Hf$_5$N$_2$ (No. 15) by r²SCAN, intrinsic part, bands filled at 300 K => unconventional spin Hall conductivity (r²SCAN, spin polarisation along the spin flow) 94 ħ/e S/cm, spin-Hall conductivity (SHC) at the r²SCAN level -193 ħ/e S/cm